Calculated properties

| crystal | case | functional | remark | average ionization potential of the two surfaces [eV] | electron affinity referenced to the mean vacuum level of the two surfaces [eV] | calculated band-gap energy (counting any surface states) [eV] |
|---|---|---|---|---|---|---|
| unsupported 6-cation-layer HfO2 (001) slab cleaved from the monoclinic P21/c phase | pristine surfaces, ε_biaxial = -1.5% | r2SCAN+rVV10 | not checked against measurements; the k-mesh can miss a band edge | 7.56 | 3.31 | 4.25 |